{"formula": "Y2PS", "sg": "P4/mmm", "xc": "DFT-PBEsol", "remark": "doubtful", "ΔE_mix vs. Fm-3m YS and Fm-3m YP [meV/atom]": -57.50}